DFT results

transition-state theory on optB88-vdW//r²SCAN+rVV10 (no better than guessing on published processes) predicts that the initial uptake of tetrakis(dimethylamido)hafnium with no inhibitor on uncovered W(110) compared with hydroxyl-covered monoclinic ZrO2(-111), bridging OH density 4.5 nm⁻² (precursor gas at 10 Pa) (remark: r2SCAN+rVV10 missed its lab check on sticking probabilities; first steps on ideal surfaces, not a film's selectivity; this approach missed its lab check on selectivity; uptake on W(110) may be too high; uptake on ZrO2 may be too high) has a decadic logarithm of the uptake rate ratio r(W(110))/r(ZrO2) at 150 °C of 0.0, a decadic logarithm of the uptake rate ratio r(W(110))/r(ZrO2) at 250 °C of 0.0 and a decadic logarithm of the uptake rate ratio r(W(110))/r(ZrO2) at 350 °C of 0.0.